Calculated properties

Compound, Space group, Case, Functional, Remark, Work function [eV]
ScSbSeTe₂, -, "selenium-site bismuth (BiSe) in a sheet, 1 of 4 replaced", PBEsol, doubtful, 5.02
TiNiSnS3, P21/m, "sheet, 1 layer", rVV10, -, 4.09